DFT results

We ran vdW-DF2 on a (11-20) film of KCuCl2 (thickness t ≈ 10 Å (ordered-cell indices), Cs substitution at the outermost K sites) and found that its electron affinity is 2.48 eV.

When a (110)-oriented Rb2TeO2F4 surface in C2/m (thickness t = 15.6 Å) is calculated with r2SCAN, the electron affinity is 2.03 eV.